{"formula": "cubic Li₂O", "sg": "Fm3̄m, cubic", "case": "(001)-plane biaxial strain: +3.6%", "xc": "SevenNet-l3i5 (machine-learned potential)", "energy relative to the unstrained cell [meV/atom]": 13.11, "mean in-plane stress, positive in tension [GPa]": 6.592}
{"formula": "rhombohedral NiCo₃Si₄", "sg": "R3, rhombohedral", "case": "uniaxial [11̄00] strain of -3%", "xc": "SevenNet-0 (machine-learned potential)", "energy relative to the unstrained cell [meV/atom]": 7.001, "uniaxial stress, positive in tension [GPa]": -6.876}
{"formula": "14H-SiC", "sg": "P3m1", "case": "+1% biaxial strain in the (10-10) plane", "xc": "GGA-PBE", "energy relative to the unstrained cell [meV/atom]": 3.382, "mean in-plane stress, positive in tension [GPa]": 5.160}
{"formula": "cubic HfSiO₄", "sg": "F4̄3m, cubic", "case": "uniaxial [111] strain of -1.2%", "xc": "GGA-PBEsol", "energy relative to the unstrained cell [meV/atom]": 0.832, "uniaxial stress, positive in tension [GPa]": -0.922}
{"formula": "orthorhombic ZnGeN₂", "case": "(001)-plane biaxial strain: -2.4%", "xc": "GGA-PBE", "remark": "doubtful", "energy relative to the unstrained cell [meV/atom]": 16.68}
{"formula": "monoclinic Cd₈SSe₇", "sg": "Pm, monoclinic", "case": "+6.75% shear deformation between [100] and [001]", "xc": "PET-OMAD-S+D3(BJ) (machine-learned potential)", "energy relative to the unstrained cell [meV/atom]": 4.648, "shear stress [GPa]": 0.819}
{"formula": "HT-clinoenstatite MgSiO₃", "case": "(001)-plane biaxial strain: +3%", "xc": "GGA-PBE", "energy relative to the unstrained cell [meV/atom]": 9.886, "mean in-plane stress, positive in tension [GPa]": 4.502}
{"formula": "Cs2HfI6", "sg": "Fm-3m", "case": "+2% biaxial strain in the (110) plane", "xc": "GGA-PBEsol", "energy relative to the unstrained cell [meV/atom]": 2.212, "mean in-plane stress, positive in tension [GPa]": 0.396}
{"formula": "rhombohedral ScGaO₃", "sg": "R3c, rhombohedral", "case": "uniaxial [112̄0] strain of -1.6%", "xc": "GGA-PBE", "energy relative to the unstrained cell [meV/atom]": 1.877, "uniaxial stress, positive in tension [GPa]": -3.234}
{"formula": "rhombohedral BiNaS₂", "sg": "R3̄m, rhombohedral", "case": "(0001)-plane biaxial strain: +0.8%", "xc": "PET-MAD-S 1.6 (machine-learned potential)", "energy relative to the unstrained cell [meV/atom]": 0.894, "mean in-plane stress, positive in tension [GPa]": 0.737}
{"formula": "rhombohedral TiSi₃O₈", "sg": "R3̄m, rhombohedral", "case": "under biaxial strain of -2.25% in the (112̄0) plane, other dimensions fixed", "xc": "rigid-ion Morse (force field)", "energy relative to the unstrained cell [meV/atom]": -8.684, "mean in-plane stress, positive in tension [GPa]": 0.869}
{"formula": "InGaPAs", "sg": "Cm", "case": "+3% biaxial strain in the (001) plane", "xc": "GGA-PBE", "energy relative to the unstrained cell [meV/atom]": 14.22, "mean in-plane stress, positive in tension [GPa]": 2.950}
{"formula": "rhombohedral AlInO₃", "sg": "R32, rhombohedral", "case": "(101̄0)-plane biaxial strain: +2%", "xc": "SevenNet-l3i5+D3(BJ) (machine-learned potential)", "energy relative to the unstrained cell [meV/atom]": 7.932, "mean in-plane stress, positive in tension [GPa]": 5.847}
{"formula": "tetragonal Ti₂PbCaO₆", "sg": "P4mm, tetragonal", "case": "uniaxial [110] strain of -1.2%", "xc": "LDA", "energy relative to the unstrained cell [meV/atom]": 1.317, "uniaxial stress, positive in tension [GPa]": -2.924}
{"formula": "tetragonal Cd₂Y₂KCsN₄", "sg": "I4̄2m, tetragonal", "case": "(001)-plane biaxial strain: -1.6%", "xc": "PET-MAD-S 1.6 (machine-learned potential)", "energy relative to the unstrained cell [meV/atom]": 5.823, "mean in-plane stress, positive in tension [GPa]": -2.491}
{"formula": "KLaHfTiO6", "sg": "Pmm2", "case": "+1.2% biaxial strain in the (100) plane", "xc": "MACE-MPA-0 (machine-learned potential)", "energy relative to the unstrained cell [meV/atom]": 2.851, "mean in-plane stress, positive in tension [GPa]": 2.733}
{"formula": "orthorhombic Cu₂Co₃", "sg": "Immm, orthorhombic", "case": "+1.6% [100] uniaxial strain, lateral dimensions fixed", "xc": "MEAM (force field)", "energy relative to the unstrained cell [meV/atom]": 2.575, "uniaxial stress, positive in tension [GPa]": 4.267}
{"formula": "trigonal GaIn₃TeSe₃", "sg": "P3m1, trigonal", "case": "uniaxial [0001] strain of -2%", "xc": "PBE+D3(BJ)", "energy relative to the unstrained cell [meV/atom]": 1.479, "uniaxial stress, positive in tension [GPa]": -0.789}
{"formula": "wurtzite-derived WZn₃N₄", "case": "(100)-plane biaxial strain: -1.2%", "xc": "PET-OMat-S (machine-learned potential)", "energy relative to the unstrained cell [meV/atom]": 2.734, "mean in-plane stress, positive in tension [GPa]": -2.860}
{"formula": "trigonal AlCuTe₂", "sg": "P3m1, trigonal", "case": "(0001)-plane biaxial strain: -0.5%", "xc": "PET-MAD-S 1.6+D3(BJ) (machine-learned potential)", "energy relative to the unstrained cell [meV/atom]": 0.446, "mean in-plane stress, positive in tension [GPa]": -0.546}
{"formula": "monoclinic SnGe₃S₄", "sg": "Pm, monoclinic", "case": "uniaxial [100] strain of -0.5%", "xc": "GGA-PBEsol", "energy relative to the unstrained cell [meV/atom]": 0.095, "uniaxial stress, positive in tension [GPa]": -0.276}
{"formula": "cubic PbSiO₃", "sg": "Pm3̄m, cubic", "case": "(111)-plane biaxial strain: +0.8%", "xc": "PET-OMat-S (machine-learned potential)", "energy relative to the unstrained cell [meV/atom]": 2.033, "mean in-plane stress, positive in tension [GPa]": 3.876}
{"formula": "orthorhombic MnLi₂F₄", "sg": "Cmmm, orthorhombic", "case": "(001)-plane biaxial strain: +2%", "xc": "MACE-MPA-0 (machine-learned potential)", "energy relative to the unstrained cell [meV/atom]": 3.063, "mean in-plane stress, positive in tension [GPa]": 2.003}
{"formula": "trigonal Sn₂GeSi", "sg": "P3m1, trigonal", "case": "uniaxial [0001] strain of +2%", "xc": "GFN1-xTB (tight binding)", "energy relative to the unstrained cell [meV/atom]": 2.846, "uniaxial stress, positive in tension [GPa]": 1.512}